DFT results

In$_{2}$SSe (R3m) was studied in rev-vdW-DF2, where its hole effective mass (harmonic mean over directions) equals 0.209 m0, its Hill-averaged shear modulus G$_{H}$ equals 15.16 GPa, its modulus of elasticity (Hill average) equals 38.25 GPa, its elastic stiffness coefficient c$_{11}$ equals 67.38 GPa and its elastic stiffness coefficient c$_{12}$ equals 21.37 GPa.
Within LDA, Al$_{5}$Pt (P$\bar{3}$m1) is found to have a mean density of states in a window of roughly ±0.2 eV centred on E$_{F}$ of 0.387 states/eV per atom.
cadmium stannate (C2/m) was studied in GGA-PBEsol, where its hole effective mass (harmonic mean over directions) equals 1.351 m0 and its total-energy difference E − E_Pbam equals 76.80 meV per atom.
Within MACE-MPA-0 (machine-learned potential), Hf3CuZn2 (P4/mmm) (remark: without LO-TO splitting) is found to have a highest-frequency Γ mode without LO–TO splitting of 158 cm^-1.
AgCaCuSi$_{2}$ (I$\bar{4}$m2) (at 3 GPa) was studied in AM05, where its mean density of states in a window of roughly ±0.2 eV centred on E$_{F}$ equals 0.273 states/eV per atom.
BiIn$_{2}$Sb (P$\bar{4}$m2) was studied in r²SCAN, where its compression modulus equals 40 GPa.
wolframite-type scandium niobate (+2% uniaxial strain along [001], other dimensions held) was studied in GGA-PBEsol, where its lowest zone-center optical phonon frequency (negative if imaginary) equals 130.1 cm^-1, its average high-frequency dielectric constant equals 5.490 and its long-wavelength refractive index n$_{∞}$ averaged over polarisation directions equals 2.343.
In2AlGaSe4 (I-42m) was studied in HSE06, where its longitudinal wave velocity of the polycrystalline aggregate equals 3.427 km/s, its v$_{t}$ (polycrystal) equals 2.089 km/s and its θ$_{D}$^el equals 232.4 K.
Ni$_{4}$SbZn (C2/m) was studied in HSE06 (remark: without LO-TO splitting), where its highest-frequency Γ mode without LO–TO splitting equals 253 cm^-1.
Within LDA, AgCdCu (I4mm) (remark: doubtful) is found to have a mean Fermi velocity ⟨v$_{F}$⟩ of 12.65 10⁵ m/s.
Within HISS+SOC, Ag$_{2}$S$_{2}$Sr (P$\bar{3}$m1) is found to have a lowest zone-center optical phonon frequency (negative if imaginary) of 67.99 cm^-1.
AsCdPSn (R3m) was studied in r2SCAN-L, where its calculated band gap equals 0.00 eV.